Compound	Space group	Case	Method	Remark	net magnetization [μB per atom]	experimental value
orthorhombic Fe5Ni	Cmmm, No. 65	sheared by +6.75% between the [100] and [010] axes	GGA-PBEsol	-	2.28	-
alpha-gadolinium dicarbide	-	-	GGA-PBEsol	not the ground state	2.30	-
half-Heusler CoMnSb	-	-	DFT-LDA	-	1.00	saturation moment per atom 1.4 μB (C1b)
tetragonal protactinium(IV) chloride	I41/amd, No. 141	at the lattice parameters of PaBr4	DFT-LDA	-	0.20	-
tetragonal ordered W0.5Mo0.5VO5	P-4, No. 81	-	r²SCAN	-	0.14	-
monoclinic La2Cr2O7	Cc, No. 9	-	PBE+U	-	0.36	-
HfMo2ReS8	P3m1	-	DFT-LDA	-	0.00	-
tetragonal Ca2CdNiO6	P4/mmm, No. 123	-	BLYP	-	0.17	-
L12 PtFe3	Pm-3m, No. 221	-	PW91	-	2.12	saturation moment per atom 2.2 μB (Cu3Au (L1_2) type, ordered, extrapolated to 0 K, magnetization)
NiAs-type manganese monoselenide	-	(0001)-plane biaxial strain: +1%	PBE0	-	0.00	-
cubic molybdenum(IV) telluride	Pa-3, No. 205	-	WC	-	0.67	-
tetragonal La3TiAl2O9	P4/mmm, No. 123	-	r²SCAN	-	0.05	-
triclinic La5MnOs3O16	P-1, No. 2	-	r²SCAN	-	0.08	-
cubic VTiSi	F-43m, No. 216	-	DFT-LDA	-	1.03	-
hexagonal WVSe2Te2	P-6m2, No. 187	-	rev-vdW-DF2	-	0.15	-
monoclinic NaFeAs2O7	C2, No. 5	-	r²SCAN	-	0.00	-
hexagonal CoCu	P-6m2, No. 187	at the lattice parameters of CoPd	r²SCAN	-	0.92	-
orthorhombic Pt3Fe	Cmmm, No. 65	(001)-plane biaxial strain: +1.5%	LDA (VWN)	-	0.98	unstrained Pt3Fe (disordered, Fm-3m): saturation moment per atom 1 μB (disordered by plastic deformation, 24.9 at.% Fe)
rhombohedral LuCoNiO4	R3m, No. 160	-	AM05	-	0.53	-
rhombohedral P2MnFeO6	R3m, No. 160	-	GGA-PBEsol	-	0.10	-
tetragonal NiCu	P4/nmm, No. 129	-	GGA-PBE	-	0.18	-
tetragonal La2MnAlO6	P4/mmm, No. 123	at 4 GPa	vdW-DF-cx	-	0.35	-
Rb4CuPBr3	P-6m2	at 2 GPa	HSE	doubtful: the k-mesh, or the interpolation on it, may be too coarse	0.00	-
CaLaV3O7	P21	-	r²SCAN	-	0.50	-